Computed values

Calculations on a substitutional Co atom (Co_Si) in silicon-I (charge -1, spin 1, about Cs symmetry, nucleus: Si with 4 Si at 2.34 to 2.36 Å, 3.9 Å from the atom with the most spin) with PBEsol on HSE06 geometries yield a N↑ − N↓ in the atom's Voronoi cell of 0.028 electrons.